formula & space group & system & theory & remark & result \\
\hline
α-cristobalite SiO₂(101) surface with 2.4 OSi(CH3)3 and 2.4 OH groups per nm² & - & Cl atom (in Cl2OS; bonded to S; Cl-S 2.06 Å) of reacted SOCl2 (turned into CH3Cl2OS (with CH3 from the slab, on Si)), coverage 0.61 per nm² & r2SCAN+rVV10 & one of several forms of this termination; other products may be lower & height above the adsorbate-free surface's top heavy atom -0.4 Å \\
monoclinic HfO2 & P21/c & Nb on Hf's site next to interstitial O, charge 0, spin 1/2, about C1 symmetry, nucleus: Hf with 8 O at 2.04 to 2.36 Å, 2.18 Å from the atom with the most spin & PBEsol on HSE06 geometries & this charge is never the stable one; the isotropic part lacks core polarization & isotropic ¹⁷⁷Hf hyperfine coupling a -16.6 MHz; axial ¹⁷⁷Hf hyperfine coupling b (A∥ = a + 2b) -0.51 MHz \\
Ru(0001), with a quarter layer of O in hcp hollows (2×2) & - & band of the skeletal bend at N bonded to two C and two Ru (mixed with the antisymmetric Ru-N stretch of N bonded to two C and two Ru; the lower in wavenumber of 2 such; one mode per cell) at the reacting site after the step SiMe3(NMe2) → SiMe3* + NMe2*, 1.0 nm² cell & rev-vdW-DF2 & not checked against measurements; the product may have lower forms & infrared intensity (per cell, field normal to the surface) 0.0 km/mol \\
hydroxylated α-Al₂O₃(0001) surface with 5.1 nm⁻² terminal and 5.1 nm⁻² bridging OH & - & reaction O-H* + AlCl3 → O-AlCl2* + HCl (first ligand exchange), 1.37 nm² cell & r2SCAN+rVV10 & - & change in the cell's outward dipole (after the step, with any gaseous product gone, from the surface before the step) -0.02 e Å \\